Simulation summary

Tm5Te8 [C2/m], (20-1)-oriented surface by r2SCAN+rVV10 => surface energy per unit area 0.6 J/m²
B33 HfPt [Cmcm], (111)-oriented surface by r2SCAN => workfunction 4.1 eV
Lu3TlC2 [P6_3/mmc] by r2SCAN => heat of formation -0.5 eV/atom
CaC2-type barium acetylide by HSE06 => calculated band gap 2.9 eV
scheelite-type praseodymium(III) arsenate by HSE06 (remark: 4f levels left out) => calculated band gap 6.2 eV
NaGdTiO4 [Pbcm], (100) surface by r2SCAN+U => adsorption energy of atomic hydrogen on a surface anion 0.92 eV
perovskite calcium zirconium sulfide [Pnma] by r2SCANh => cell volume per atom 22 A^3/atom
Ag5CdCl8 [I-4] by r2SCAN+rVV10 => heat of formation -0.8 eV/atom
Mg2CrRh5B2 [P4/mbm] by r2SCAN => maximum local magnetic moment 2.85 Bohr magnetons, μ_0M_s 0.00 T, absolute value of the spin polarization at E_F 0.00 %, energy of the lowest non-ferromagnetic order relative to the ferromagnetic state -131 meV per magnetic atom
ordered CdSn0.5Ge0.5As2 [I-4], S_{i} defect by the study of a defect (r2SCAN+rVV10, against HSE06's band edges) => defect formation energy for a midgap Fermi level, minimized over the allowed atomic chemical potentials 2.14 eV, midgap interstitial formation energy E_form relative to the elemental phase 0.92 eV
scheelite-type erbium orthovanadate, Zn_{i} defect by r2SCAN, against HSE06's band edges (remark: 4f levels left out) => depth of the donor charge transition level from the CBM 0.39 eV, depth of the deepest CTL from the closest band edge 1.76 eV
AgNb2Te4 [C2/m] by r2SCAN+rVV10 => cell volume per atom 25 A^3/atom